[HSE06+D3] trippkeite (CuAs2O4): formation energy from the elements = -1.05 eV/atom
[r2SCAN meta-GGA] BaIn2ZrSe6 in P21/m: formation energy from the elements = -1.25 eV/atom
[r2SCAN+rVV10] Al2TeS5 in R-3m: formation energy from the elements = -0.67 eV/atom
[r2SCAN+U] CaCu3Os4O12 in Im-3: formation energy from the elements = -1.25 eV/atom
[r2SCAN+rVV10] Sc2TaS5 in P-1: formation energy from the elements = -1.75 eV/atom
[r2SCAN meta-GGA] ZrNiCu2 in C2: formation energy from the elements = -0.23 eV/atom
[r2SCAN meta-GGA] wurtzite AgBr in P63mc: formation energy from the elements = -0.43 eV/atom [measured: AgBr (bromargyrite, Fm-3m): formation enthalpy -100.4 kJ/mol (298 K)]
[DFT (PBEsol)] Tl4Ag2Hg5Te8 in P-1: formation energy from the elements = -0.14 eV/atom
[r2SCAN meta-GGA] Li2Ti3Sb2Te2 in P-3m1: formation energy from the elements = -0.73 eV/atom
[r2SCAN meta-GGA] Zr2N in P-1, treated as non-magnetic: formation energy from the elements = -1.33 eV/atom
[B3LYP] PtWO4 in Cmmm: formation energy from the elements = -1.53 eV/atom
[r2SCAN meta-GGA] Ti5Fe6Ga in Cmmm: formation energy from the elements = -0.21 eV/atom
[r2SCAN meta-GGA] Sn2ClF3 in P2_13: formation energy from the elements = -2.12 eV/atom
[r2SCAN+rVV10] HfO(CO3) in P-1: formation energy from the elements = -2.41 eV/atom
[r2SCAN+rVV10] Rb2SrMn4P4 in R-3m: formation energy from the elements = -0.72 eV/atom
[r2SCAN meta-GGA] ScHf3N5 in P6_3/mmc: formation energy from the elements = -1.84 eV/atom
[r2SCAN+rVV10] Bi2SbTe5 in P-3m1: formation energy from the elements = -0.20 eV/atom
[r2SCAN meta-GGA] HfMo2O6 in P2_1/c: formation energy from the elements = -2.57 eV/atom
[r2SCAN meta-GGA] VO in C2/m, treated as non-magnetic: formation energy from the elements = -2.14 eV/atom [measured: VO (face-centred cubic, Fm-3m): formation enthalpy -431.8 kJ/mol, or -2.238 eV/atom (298 K)]
[r2SCAN meta-GGA] PtGeO3 in P2_1/c: formation energy from the elements = -1.23 eV/atom
[r2SCAN+rVV10] Cs9MgAs8Cl7 in P-42m: formation energy from the elements = -1.36 eV/atom
[r2SCAN meta-GGA] TaMo2N3 in C2/m: formation energy from the elements = -0.65 eV/atom
[r2SCAN+U+rVV10] FeSb3O6 in Ia-3: formation energy from the elements = -1.16 eV/atom
[r2SCAN meta-GGA] FeIn4Si5 in Pmm2: formation energy from the elements = -0.01 eV/atom